compound	case	theory	result
wurtzite GaN alloyed with Ca and Nb at 8.33% and 4.17% of the cation sites, respectively	relaxed lattice parameters and positions (zero stress), one Ga42Ca4Nb2N48 SQS, no configurational averaging	r2SCAN+rVV10	mean Born effective charge of Ga (perpendicular to c) 2.68 e; mean Born effective charge of Ga (along c) 2.79 e; mean Born effective charge of Ca (perpendicular to c) 2.22 e; mean Born effective charge of Ca (along c) 2.33 e; mean Born effective charge of Nb (perpendicular to c) 3.80 e; mean Born effective charge of Nb (along c) 4.37 e
wurtzite GaN with Mg on 16.7% of the cation sites and Ti on 16.7% of the cation sites	(0001) film at +2% biaxial strain, one quasi-random Ga32Mg8Ti8N48 cell	r2SCAN+rVV10	mean Born effective charge of Ga (perpendicular to c) 2.75 e; mean Born effective charge of Ga (along c) 2.86 e; mean Born effective charge of Mg (perpendicular to c) 1.91 e; mean Born effective charge of Mg (along c) 2.12 e; mean Born effective charge of Ti (perpendicular to c) 3.49 e; mean Born effective charge of Ti (along c) 3.90 e